Computed values

compound  space group  method  basal-plane resistivity scaling figure of merit (ρ0λ) [10⁻¹⁶ Ω m²]  c-axis resistivity scaling figure of merit (ρ0λ) [10⁻¹⁶ Ω m²]
epsilon-titanium hydride  I4/mmm  DFT-LDA  14.60  13.16